Calculated properties

At the r²SCAN level, AgPd₁₄Te in Amm2, no. 38 shows a nearest-neighbour spacing d(Pd–Pd) of 2.73 angstrom, a closest Pd–Ag contact distance of 2.75 angstrom and a closest Pd–Te contact distance of 2.75 angstrom.
At the r²SCAN level, LiSbB₂O₆ in P2₁/c, no. 14 shows a closest B–O contact distance of 1.37 angstrom, a closest Sb–O contact distance of 1.97 angstrom and a closest Li–O contact distance of 2.10 angstrom.
At the r²SCAN level, Li4MnU3Se8 in R-3m shows a closest Mn–Se contact distance of 2.80 angstrom, a closest Li–Se contact distance of 2.82 angstrom and a closest U–Se contact distance of 2.89 angstrom.
According to r²SCAN, Zn₈MgBa₃ in P3m1, no. 156 has a nearest-neighbour spacing d(Zn–Zn) of 2.62 angstrom, a closest Mg–Zn contact distance of 2.90 angstrom and a closest Ba–Zn contact distance of 3.26 angstrom.
According to r²SCAN, InRh₂Si in Pmmn, no. 59 has a closest Rh–Si contact distance of 2.33 angstrom and a closest Rh–In contact distance of 2.79 angstrom.
According to r²SCAN, GaTi₄Si in P4/mcc, no. 124 has a nearest-neighbour spacing d(Ga–Ga) of 2.48 angstrom, a nearest-neighbour spacing d(Si–Si) of 2.48 angstrom and a closest Ti–Si contact distance of 2.63 angstrom.
According to r²SCAN, CaBe2Ge2-type Ni₂CeAs₂ has a closest Ni–As contact distance of 2.37 angstrom and a closest Ce–Ni contact distance of 3.11 angstrom.
According to r2SCAN+rVV10, K4TlI5 in I4/m has a closest K–I contact distance of 3.49 angstrom and a closest Tl–I contact distance of 3.50 angstrom.
According to r²SCAN, RhMnAs₂ in Pmn2₁, no. 31 has a closest Mn–As contact distance of 2.46 angstrom and a closest Rh–As contact distance of 2.50 angstrom.
At the r²SCAN level, ordered W₀.₈Mo₀.₂ in I4/m, no. 87 shows a closest W–Mo contact distance of 2.74 angstrom.
At the r2SCAN+rVV10 level, GdNa₂KBr₆ in R3, no. 146 shows a closest Gd–Br contact distance of 2.81 angstrom, a closest Na–Br contact distance of 2.90 angstrom and a closest K–Br contact distance of 3.17 angstrom.
At the r2SCAN+U level, NiMgP₂O₇ in P1̄, no. 2 shows a closest P–O contact distance of 1.50 angstrom, a closest Ni–O contact distance of 1.99 angstrom and a closest Mg–O contact distance of 2.03 angstrom.
According to r2SCAN+U, PuNa₃I₆ in C2, no. 5 has a closest Pu–I contact distance of 3.12 angstrom and a closest Na–I contact distance of 3.20 angstrom.
According to r²SCAN, Sc2Ir5ZnSi2 in P4/mbm has a closest Ir–Si contact distance of 2.37 angstrom, a closest Sc–Si contact distance of 2.64 angstrom and a closest Ir–Zn contact distance of 2.66 angstrom.
According to r²SCAN, WVRbO₆ in P312, no. 149 has a closest V–O contact distance of 1.87 angstrom, a closest W–O contact distance of 1.91 angstrom and a closest Rb–O contact distance of 2.91 angstrom.
At the r²SCAN level, Mo₁₀Si₅P in I422, no. 97 shows a nearest-neighbour spacing d(Mo–Mo) of 2.44 angstrom, a closest Si–P contact distance of 2.44 angstrom and a closest Mo–Si contact distance of 2.52 angstrom.
According to r²SCAN, BaSrPt2Sn4 in Amm2 has a closest Pt–Sn contact distance of 2.76 angstrom, a closest Ba–Pt contact distance of 3.38 angstrom and a closest Sr–Pt contact distance of 3.39 angstrom.
At the r²SCAN level, Bi2Mo2O7(TeO3)2 in P-1 shows a closest Mo–O contact distance of 1.73 angstrom, a closest Te–O contact distance of 1.87 angstrom and a closest Bi–O contact distance of 2.23 angstrom.
At the r²SCAN level, Ti2Ga5 in P4/mbm shows a nearest-neighbour spacing d(Ga–Ga) of 2.71 angstrom and a closest Ti–Ga contact distance of 2.71 angstrom.
According to r2SCAN+U, W₂MnYO₈ in P1̄, no. 2 has a closest W–O contact distance of 1.78 angstrom, a closest Mn–O contact distance of 2.07 angstrom and a closest Y–O contact distance of 2.18 angstrom.
At the r2SCAN+rVV10 level, AcCuCl4 in I41/a shows a closest Cu–Cl contact distance of 2.31 angstrom and a closest Ac–Cl contact distance of 2.96 angstrom.
According to r²SCAN, Hf3ZrNi2 in Cmcm has a nearest-neighbour spacing d(Ni–Ni) of 2.61 angstrom, a closest Hf–Ni contact distance of 2.69 angstrom and a closest Zr–Ni contact distance of 2.79 angstrom.
According to r2SCAN+rVV10, YTlGeBr₆ in P312, no. 149 has a closest Ge–Br contact distance of 2.80 angstrom, a closest Y–Br contact distance of 2.80 angstrom and a closest Tl–Br contact distance of 3.26 angstrom.
At the r2SCAN+rVV10 level, SnCdTl₂Cl₆ in R3̄, no. 148 shows a closest Cd–Cl contact distance of 2.61 angstrom, a closest Sn–Cl contact distance of 2.79 angstrom and a closest Tl–Cl contact distance of 3.18 angstrom.